Simulation summary

PBE0-D3(BJ)//ωB97X-D3(BJ) run on pre-reaction complex of the gas-phase protolysis MoH₃Cl + H₂ → MoH₄ + HCl, in the S = 1 spin state (remark: not checked against measurements) finished: enthalpy relative to the separated reactants at 298 K = -51.2 kJ mol⁻¹
r2SCAN-D4//ωB97X-D3(BJ) (ωB97X-V for some structures) run on an intermediate of the gas-phase ligand exchange Co(CH2CHCH2)(CO)3 + TiCl4 → CoCl(CO)3 + Ti(CH2CHCH2)Cl3, singlet, with both the old and the new bonds (remark: not checked against measurements) finished: enthalpy relative to the separated reactants at 298 K = 49.3 kJ mol⁻¹
PW6B95-D3(BJ)//ωB97X-D3(BJ) run on reactant complex of the gas-phase abstraction Pt(CH3)3Cp + CH3 → Pt(CH2)(CH3)2Cp + CH4, multiplicity: doublet (remark: not checked against measurements) finished: enthalpy relative to the separated reactants at 298 K = -3.9 kJ mol⁻¹
PW6B95-D3(BJ)//ωB97X-D3(BJ) run on reactant complex of the gas-phase ligand exchange Ir(Me-amd)(CO)2 + Al(CH3)3 → Ir(CH3)(CO)2 + Al(Me-amd)(CH3)2, singlet; Me-amd: N,N'-dimethylacetamidinate (remark: not checked against measurements) finished: enthalpy relative to the separated reactants at 298 K = -88.0 kJ mol⁻¹
r2SCAN-D4//ωB97X-D3(BJ) run on the reactant complex of the gas-phase protolysis Sn(CH3O)3(CH3) + CH3OH → Sn(CH3O)4 + CH4, singlet (remark: not checked against measurements) finished: enthalpy relative to the separated reactants at 298 K = -45.4 kJ mol⁻¹
r2SCAN-D4//ωB97X-D3(BJ) run on product complex of the gas-phase protolysis Rh(cod)Cp + HBr → Rh(cod)Br + CpH, singlet; cod: 1,5-cyclooctadiene (remark: not checked against measurements) finished: enthalpy relative to the separated reactants at 298 K = -26.5 kJ mol⁻¹
ωB97M-V//ωB97X-D3(BJ) run on the product complex of the gas-phase ligand exchange NiCl2 + SiH2I2 → NiClI + SiH2ClI, triplet (remark: not checked against measurements) finished: enthalpy relative to the separated reactants at 298 K = -77.0 kJ mol⁻¹
ωB97M-V//ωB97X-D3(BJ) run on pre-reaction complex of the gas-phase oxidative addition Pt(CH₃)₂ + PH₃ → PtH(CH₃)₂(PH₂), S = 0 (remark: not checked against measurements; strong spin-orbit coupling is left out) finished: enthalpy relative to the separated reactants at 298 K = -117.0 kJ mol⁻¹
PW6B95-D3(BJ)//ωB97X-D3(BJ) run on product-side complex on the gas-phase ligand-exchange pathway from SiBr₂(CH₃)₂ + Al(CH₃)₃ to SiBr(CH₃)₃ + Al(CH₃)₂Br, S = 0 (remark: not checked against measurements) finished: enthalpy relative to the separated reactants at 298 K = -128.9 kJ mol⁻¹
PBE0-D3(BJ)//ωB97X-D3(BJ) run on the reactant complex of the gas-phase reaction Mo(MeCp)(CO)(NO) + Si(NH2)(OSiH3)3 → MoH(NHSi(OSiH3)3)(MeCp)(CO)(NO), singlet; second reactant: a molecular model of an amino group on oxide; surface modeled: silicon oxynitride (remark: not checked against measurements) finished: enthalpy relative to the separated reactants at 298 K = -174.1 kJ mol⁻¹
PW6B95-D3(BJ)//ωB97X-D3(BJ) run on intermediate of the gas-phase ligand exchange Ti(CH3CH(CH3)O)4 + BH3 → TiH(CH3CH(CH3)O)3 + BH2OCH(CH3)2, spin multiplicity 1, containing both the breaking and the forming bonds (remark: not checked against measurements) finished: enthalpy relative to the separated reactants at 298 K = -123.2 kJ mol⁻¹
ωB97M-V//ωB97X-D3(BJ) run on reactant complex of the gas-phase ligand exchange Cu(acac)2 + SiCl4 → Cu(acac)Cl + SiCl3OC(CH3)(CHC(CH3)(O)), doublet; acac: acetylacetonate (remark: not checked against measurements) finished: enthalpy relative to the separated reactants at 298 K = -25.2 kJ mol⁻¹
ωB97M-V//ωB97X-D3(BJ) run on reactant complex of the gas-phase abstraction Ti(CH3CH(CH3)O)4 + CH3 → Ti(CH3CH(CH2)O)(CH3CH(CH3)O)3 + CH4, multiplicity: doublet (remark: not checked against measurements) finished: enthalpy relative to the separated reactants at 298 K = -6.7 kJ mol⁻¹
r2SCAN-D4//ωB97X-D3(BJ) run on pre-reaction complex of the gas-phase protolysis MoO₂(NH₂)Br + NH₃ → MoO₂(NH₂)₂ + HBr, S = 0 (remark: not checked against measurements) finished: enthalpy relative to the separated reactants at 298 K = -56.9 kJ mol⁻¹
ωB97M-V//ωB97X-D3(BJ) run on entrance-channel complex of the gas-phase TaH₃Br₂ + AlH₃ → TaH₄Br + AlH₂Br exchange reaction, S = 0 (remark: not checked against measurements) finished: enthalpy relative to the separated reactants at 298 K = -148.9 kJ mol⁻¹
ωB97M-V//ωB97X-D3(BJ) run on entrance-channel complex of the gas-phase VCl₄ + Zn(C₂H₅)₂ → V(C₂H₅)Cl₃ + Zn(C₂H₅)Cl exchange reaction, multiplicity: doublet (remark: not checked against measurements) finished: enthalpy relative to the separated reactants at 298 K = -18.6 kJ mol⁻¹